r²SCAN+rVV10 gives the band of the Si-O stretch of OH bonded to Si (3 modes per cell) at the reacting site before the step O-H* + SiMe3(NMe2) → O-SiMe3* + HNMe2 on OH-terminated 4H-SiC(0001) (one OH per surface Si atom) (computational cell 1.0 nm² in area) (remark: an idealized termination) an intensity-weighted harmonic frequency ΣI_iω_i/ΣI_i of 878 1/cm and a harmonic wavenumber with deuterium substituted for hydrogen of 876 1/cm.